First-principles data

| Compound | Space group | System | Method | Remark | Result | lab value |
|---|---|---|---|---|---|---|
| Zn4S2SeTe | I-4, tetragonal | - | revTPSS | doubtful: it includes the strain energy of another functional's geometry | formation energy -0.59 eV per atom | - |
| cubic SrF2 | Fm-3m | - | AFQMC | - | cohesive energy 5.375 eV/atom | cohesive energy 5.29 eV per atom (fluorite) |
| NaPoS2 | I41/amd | - | r2SCAN meta-GGA | - | volume 23.8 Å³ per atom | - |
| NiPdB | P4/mbm | 1 + 1 superlattice | r2SCAN meta-GGA | - | formation energy -0.13 eV per atom | - |
| Zr2C | P-3m1, trigonal | - | PET-OMat-S (machine-learned potential) | - | volume 17.4 Å³ per atom | - |
| CaLaCu2Si2Ge2 | Amm2, orthorhombic | 1 + 1 superlattice | DFT (PBEsol) | - | volume 18.4 Å³ per atom | - |
| Mo3MnInSnC2 | P3m1 | 2 + 2 superlattice | DFT (PBEsol) | doubtful | density of states within about 0.4 eV of the Fermi level 0.654 states/eV per atom | - |
| NiAu2Zn | P4/mmm, tetragonal | - | rSCAN | - | density of states within about 0.4 eV of the Fermi level 0.375 states/eV per atom | - |